Computed values

r2SCAN+U run on monoclinic NiV2O6·4H2O in C2/c finished: shortest O–H bond length = 0.97 angstrom, shortest V–O bond length = 1.65 angstrom, shortest Ni–O bond length = 2.01 angstrom
r2SCAN+rVV10 run on triclinic WNBr3 in P-1 finished: effective mass of electrons at an angle of 12° to [011] = 2.5 m_e, m_e* at 14° from the (100) plane normal = 3.9 m_e, effective mass of electrons at an angle of 7° to [01−1] = 6.1 m_e
r2SCAN+rVV10 run on monoclinic C11H4O3S2 in P21 finished: elastic constant C11 = 20.4 GPa, elastic constant C12 = 9.4 GPa, elastic constant C13 = 7.9 GPa, elastic constant C22 = 53.8 GPa, elastic constant C23 = 10.7 GPa, elastic constant C33 = 19.9 GPa
r2SCAN meta-GGA run on orthorhombic TbIrSi in Pnma, 193Ir Mössbauer spectrum finished: δ(Ir) relative to metallic Ir = 0.40 mm/s